{"compound": "MoW2TaS8", "space_group": "P3m1", "system": "under uniaxial strain of -1.5% in the [1-100] direction", "method": "GFN1-xTB (tight binding)", "remark": "doubtful: it relaxed to a cell whose proportions differ from the given one's by over 8%", "average volume per atom [A^3/atom]": 17.0}
{"compound": "GaS", "system": "sheet, +0.75% uniaxial strain in its plane, at right angles to a shortest lattice vector", "method": "HSE06@PBE", "calculated electronic band gap [eV]": 3.30}
{"compound": "GaInY2Se6", "space_group": "P-6m2", "system": "at 6 GPa", "method": "GGA-PBEsol", "a [Å]": 4.301, "cell parameter along the c axis [Å]": 15.50, "density [g/cm^3]": 5.592, "avg. NN distance r_NN [Å]": 2.575, "shortest Ga–neighbor distance in the first coordination shell [Å]": 2.462, "distance from Ga to its farthest first-shell neighbor [Å]": 2.483}
{"compound": "corundum-type In2O3", "space_group": "R-3c", "method": "GGA-PBE", "calculated electronic band gap [eV]": 1.13, "measured": "band gap = 3.0 eV (corundum type, approximate)"}
{"compound": "TiLaAsO6", "space_group": "P312", "method": "PBEsol+U", "conduction-band effective mass [m_0]": 0.75}
{"compound": "SnMnCu2", "space_group": "Cmcm", "system": "-1.5% equibiaxial strain in (100)", "method": "r²SCAN", "distance from Cu to its farthest first-shell neighbor [Å]": 3.075, "out-of-plane strain ε_⊥ for the (100) orientation [%]": 1.455}
{"compound": "Al8P2Bi3Sb3", "space_group": "P3m1", "method": "r²SCAN", "average volume per atom [A^3/atom]": 28.0}
{"compound": "Pt2PdCoGe2Si2", "space_group": "I4mm", "system": "+0.5% equibiaxial strain in (001)", "method": "GGA-PBEsol", "average volume per atom [A^3/atom]": 14.2}
{"compound": "Zn2SSe", "space_group": "P-4m2", "method": "r²SCAN", "total-energy difference E − E_P3m1 [meV atom⁻¹]": -3.95}
{"compound": "alpha-quartz silicon dioxide", "system": "under biaxial strain of +2.25% in the (0001) plane, other dimensions fixed", "method": "GGA-PBEsol", "avg. NN distance r_NN [Å]": 1.622, "shortest Si–neighbor distance in the first coordination shell [Å]": 1.622, "distance from Si to its farthest first-shell neighbor [Å]": 1.624}
{"compound": "NiCoMn", "space_group": "I4mm", "method": "GGA-PBEsol", "remark": "not the ground state", "net spin moment [Bohr magnetons per atom]": 1.37}
{"compound": "SrMnIn2", "space_group": "P4/nmm", "system": "on the lattice of SrMnBi2", "method": "GGA-PBEsol", "calculated electronic band gap [eV]": 0.00}